Calculations on a surface O atom (bonded to H and Al, and to Si of the adsorbate; donating an H bond to Cl; 0.2 Å above the adsorbate-free surface's top heavy atom) beside reacted SiH2Cl2 (split into ClH2Si (on O) and Cl (on Al)) on α-Al<sub>2</sub>O<sub>3</sub> with a hydroxylated (1-102) facet carrying terminal OH at 4.1 nm⁻² and bridged OH at 4.1 nm⁻² (coverage 0.82 per nm²) with r²SCAN ΔSCF on r²SCAN+rVV10 geometries (remark: its lab check passed, but had no case like this; other products may be lower) yield a BE(O 1s) relative to E<sub>vac</sub> of the surface prior to adsorption (single-line experimental calibration) of 538.57 eV, an oxygen 1s core-electron binding energy shift (ΔCEBE) from the same level in the substrate of 2.75 eV, an initial-state contribution to the O 1s core-level shift relative to the substrate peak of 2.35 eV and an O 1s final-state shift vs. the substrate line of 0.40 eV.
With PBEsol ΔSCF on r²SCAN+rVV10 geometries, we obtain for an O atom (in NO; bonded to N, and to Si of the surface) of reacted NO (turned into CH3NO (with CH3 from the slab, on Si)) on amorphous SiO2 with 4.1 Si-CH3 per nm² (coverage 0.69 per nm²) (remark: its lab check passed, but had no case like this; one small patch, and a learned potential made the glass; other products may be lower) a BE(O 1s) relative to E<sub>vac</sub> of the surface prior to adsorption (single-line experimental calibration) of 538.36 eV and an oxygen 1s core-electron binding energy shift (ΔCEBE) from the same level in the substrate of 1.05 eV.